| crystal | symmetry | system | method | remark | substitutional energy [eV] |
|---|---|---|---|---|---|
| ordered Cd0.4Zn0.6Te | R3m, No. 160 | As_Te (site 4 of 5), 1-in-20 replacement | HSE | doubtful: it includes the strain energy of another functional's geometry | 1.78 |
| B2 CuPd | - | Hf_Cu, 1-in-16 replacement | rMS-RPBEl | doubtful: it includes the strain energy of another functional's geometry | -3.26 |
| AlIr3V2 | P4/mmm, No. 123 | Ge_Al, 1-in-4 replacement | r²SCAN+SOC | - | 1.82 |
| Lu2Ru2O7 | Fd-3m | Pb substituting for Ru, 1 in 8 | r²SCAN | - | 0.98 |
| bromargyrite (silver bromide) | - | O_Br, 1-in-16 replacement | HSE | doubtful: the run may have ended in a false, metastable or unconverged electronic or spin state | 2.85 |
| Ti2InN | P63/mmc | Pd substituting for In, 1 in 8 | SOGGA11 | - | -0.65 |
| GaIn5P3As3 | Pmm2, No. 25 | N_P (site 3 of 3), 1-in-6 replacement | r²SCAN | - | 1.39 |
| CuPt4La2Si3 | C222, No. 21 | Zn_Pt (site 1 of 3), 1-in-12 replacement | GGA-PBEsol | - | 1.14 |
| L12 Ru3Nb | - | Li_Ru, 1-in-24 replacement | MACE-MPA-0 (machine-learned potential) | - | 0.68 |
| ordered Mg0.625Zn0.375 | C2/m, No. 12 | Au_Zn (next to 8 Mg and 4 Zn), 1-in-12 replacement | HSE | - | -1.26 |
| PdNb2 | P4/nmm, No. 129 | vanadium at the Nb position (next to 13 Nb and 1 Pd), 1-in-16 replacement | PET-OMat-S (machine-learned potential) | - | 0.22 |
| Y5Si3 | Fmmm, No. 69 | Ga_Si (10-fold site), 1-in-12 replacement | PET-OMAD-S (machine-learned potential) | - | 0.36 |
| vacancy-ordered double perovskite cesium tellurium bromide | Fm-3m, No. 225 | Cl_Br, 1-in-24 replacement | r²SCAN+D3(BJ) | - | -0.21 |
| rutile ruthenium dioxide | - | Br_O, 1-in-16 replacement | BEEF-vdW | doubtful: it includes the strain energy of another functional's geometry | 3.70 |
| fcc silver | - | Nb_Ag, 1-in-27 replacement | MACE-MPA-0 (machine-learned potential) | - | 1.65 |
| Bi4Sb2S2Te7 | P1, No. 1 | Sn_Bi (site 3 of 4), 1-in-8 replacement | rVV10 | - | 0.19 |
| Ga4Pd3Pt | R3, No. 146 | Au_Pd, 1-in-12 replacement | GGA-PBEsol | - | 0.83 |
| HfLaBa2O6 | C2/m, No. 12 | Sc_Hf, 1-in-4 replacement | PET-OMat-S (machine-learned potential) | - | 3.19 |
| Bi10Se3 | R-3m, No. 166 | P_Se (3-fold site), 1-in-12 replacement | PET-MAD-S 1.6+D3(BJ) (machine-learned potential) | - | 0.82 |
| Cr3Si-type NiV3 | - | Bi_V, 1-in-24 replacement | PET-MAD-S 1.6 (machine-learned potential) | - | 1.60 |
| AuPdPt2Mg4 | R-3m, No. 166 | Cu_Pt, 1-in-8 replacement | SevenNet-l3i5 (machine-learned potential) | - | 1.44 |
| HgSbTeI | Cm, No. 8 | Ga_Hg, 1-in-6 replacement | GGA-PBEsol | - | 0.50 |
| ordered Sr0.5Ca0.5Ni2Sn | P-6m2, No. 187 | In_Sn, 1-in-8 replacement | r²SCAN | - | 0.55 |
| ScPdAuCu | I-4m2 | Ag substituting for Pd, 1 in 8 | optPBE-vdW | doubtful: it includes the strain energy of another functional's geometry | 1.16 |
| palmierite-type Ba3Nb2O8 | R-3m | Sb substituting for Nb, 1 in 4 | optB86b-vdW | doubtful: it includes the strain energy of another functional's geometry | 4.70 |
| Cd3BeTe4 | P-43m, No. 215 | Ga_Cd, 1-in-12 replacement | r²SCAN | doubtful | 1.24 |
| GdIrIn | P31m | Co substituting for Ir (next to 6 Gd and 3 In), 1 in 9 | GGA-PBEsol | - | 1.26 |
| Cd7Se6Te | R3m, No. 160 | Ag_Cd (site 5 of 7), 1-in-21 replacement | GGA-PBEsol | doubtful: it includes the strain energy of another functional's geometry | 1.74 |
| Pt4Ru5 | I4/mmm, No. 139 | Fe_Pt, 1-in-12 replacement | MACE-MPA-0 (machine-learned potential) | - | 0.14 |
| famatinite-type Cu3AsSe4 | - | Fe_As, 1-in-4 replacement | r²SCAN | - | -0.71 |
| Cs2Sb2Al2O7 | P-3m1 | Ba substituting for Cs, 1 in 6 | r²SCAN | - | -0.15 |
| Ga5IrZr | P4/mmm, No. 123 | Li_Ga (12-fold site), 1-in-20 replacement | r²SCAN+SOC | doubtful | -0.44 |